First-principles data

Compound; Symmetry; Method; Shear modulus [GPa]; Young's modulus of elasticity [GPa]
Ho3Cu6Sn5 intermetallic; Immm; DFT-r2SCAN; 52; 133
double perovskite Ba2ScTaO6; Fm-3m; DFT-r2SCAN; 103; 255
strontium lanthanum gallium oxide SrLaGa3O7; Cmm2; DFT-r2SCAN; 47; 123
Bi4Te2Se; R-3m; r2SCAN+D4; 18; 46